DFT results

crystal; case; theory; remark; ΔE from the pre-impact slab and free projectile to the relaxed slab and everything that left it, at rest [eV]
clean W(100); one impact of a neutral 25 eV He atom, incident along the normal, on a line that passes 0.81 Å from W at the top and 1.67 Å from W 1.5 Å below the top, slab at 0 K; RPBE on r2SCAN geometries; "not checked against measurements; one trajectory, not a mean; too near zero to tell its sign"; 0.01
monoclinic HfO2(-111) after fluorination to a coverage of 18.3 F/nm²; one impact of a neutral 15 eV Ar atom, incident along the normal, on a line that passes 1.14 Å from F 1.0 Å above the top and 1.30 Å from Hf 0.5 Å below the top, slab at 0 K; PBEsol on r2SCAN geometries; "not checked against measurements; one trajectory, not a mean; too near zero to tell its sign"; 0.00